{"formula": "Mn2AuIn", "sg": "P4/mmm, #123", "case": "+2% biaxial strain in the (110) plane, other dimensions held", "xc": "PBE", "mean distance to the nearest neighbour [Å]": 2.792, "shortest distance from In to its first shell of neighbours [Å]": 2.928, "longest distance from In to its first shell of neighbours [Å]": 3.019}
{"formula": "TiCrN2", "sg": "P2/m", "case": "+3% shear strain between [001] and [010]", "xc": "PBEsol", "mean distance to the nearest neighbour [Å]": 2.017, "shortest distance from Ti to its first shell of neighbours [Å]": 2.015, "longest distance from Ti to its first shell of neighbours [Å]": 2.147}
{"formula": "bismuth tantalate (BiTaO4)", "sg": "I41/amd, #141", "case": "-3% uniaxial strain along [001], other dimensions held", "xc": "PBEsol", "mean distance to the nearest neighbour [Å]": 1.930, "shortest distance from O to its first shell of neighbours [Å]": 1.846, "longest distance from O to its first shell of neighbours [Å]": 1.846}
{"formula": "alpha-LiAlO2", "sg": "R-3m", "case": "+2.4% biaxial strain in the (0001) plane, other dimensions held", "xc": "PBEsol", "mean distance to the nearest neighbour [Å]": 1.991, "shortest distance from Li to its first shell of neighbours [Å]": 2.140, "longest distance from Li to its first shell of neighbours [Å]": 2.140}
{"formula": "Ba2SiVS6", "sg": "P-3m1, #164", "case": "on the lattice of Ba2TiVS6", "xc": "PBEsol", "mean distance to the nearest neighbour [Å]": 2.516, "mean distance from the Si site to its 6 nearest neighbours [Å]": 2.304}
{"formula": "germanium carbide (GeC)", "sg": "P63mc, #186", "case": "on the lattice of SiC", "xc": "PBEsol", "mean distance to the nearest neighbour [Å]": 1.886, "mean distance from the Ge site to its 4 nearest neighbours [Å]": 1.888}
{"formula": "Li2MgZrO4", "sg": "I-4m2, #119", "case": "+1.6% uniaxial strain along [001], other dimensions held", "xc": "r2SCAN", "mean distance to the nearest neighbour [Å]": 2.098, "shortest distance from Li to its first shell of neighbours [Å]": 2.109, "longest distance from Li to its first shell of neighbours [Å]": 2.413}
{"formula": "lead selenite (PbSeO3)", "sg": "P21/m, #11", "case": "+1.6% biaxial strain in the (001) plane, other dimensions held", "xc": "rVV10", "mean distance to the nearest neighbour [Å]": 1.905, "shortest distance from Se to its first shell of neighbours [Å]": 1.728, "longest distance from Se to its first shell of neighbours [Å]": 1.757}
{"formula": "SrHfO2", "sg": "R3m, #160", "xc": "r2SCAN", "remark": "doubtful", "mean distance to the nearest neighbour [Å]": 2.122, "lattice constant c [Å]": 19.70, "mean distance from the Hf site to its 4 nearest neighbours [Å]": 2.060}
{"formula": "Y2Al3BN6", "sg": "P3m1, #156", "case": "on the lattice of Sc2Al3BN6", "xc": "PBE", "mean distance to the nearest neighbour [Å]": 1.820, "mean distance from the Y site to its 4 nearest neighbours [Å]": 2.117}
{"formula": "ordered Nb0.5Ta0.5N", "sg": "P-6m2, #187", "case": "on the lattice of NbVN2", "xc": "r2SCAN", "mean distance to the nearest neighbour [Å]": 2.149, "mean distance from the Ta site to its 6 nearest neighbours [Å]": 2.148}
{"formula": "Mo2TiN3", "sg": "P2/m, #10", "case": "on the lattice of Zr2TiN3", "xc": "PBE", "mean distance to the nearest neighbour [Å]": 2.128, "mean distance from the Mo site to its 6 nearest neighbours [Å]": 2.264}